- gaseous ZrCp2Cl2⁺, doublet, cation of: dichlorobis(cyclopentadienyl)zirconium: ωB97X-D3(BJ) Cp–Zr–Cp bond angle 119 °